Formula	Case	Functional	Remark	Lower bound on the uptake rate on Cu(111) relative to that on HfO2 at 150 °C, as log10	Lower bound on the uptake rate on Cu(111) relative to that on HfO2 at 250 °C, as log10	Lower bound on the uptake rate on Cu(111) relative to that on HfO2 at 350 °C, as log10	Upper bound on log10 of the uptake-rate ratio, Cu(111) to HfO2, at 150 °C	Upper bound on log10 of the uptake-rate ratio, Cu(111) to HfO2, at 250 °C	Upper bound on log10 of the uptake-rate ratio, Cu(111) to HfO2, at 350 °C
bare Cu(111) versus amorphous HfO2 with 6.7 OH per nm²	initial uptake of dichlorobis(cyclopentadienyl)hafnium after the inhibitor acetylacetone (enol) (100 Pa; a layer with a one-molecule gap in each cell wherever it stays), precursor at 10 Pa	transition-state theory on r2SCAN+rVV10 (no better than guessing on published processes)	this method missed its lab check on sticking probabilities; first steps on ideal surfaces, not a film's selectivity; one patch of a glass that a learned potential made; the limits are for a further step that takes 1 s or no time; this approach missed its lab check on selectivity; uptake on Cu(111) is rough; uptake on HfO2 may be too low	0.1	-2.3	-4.0	17.1	16.3	15.7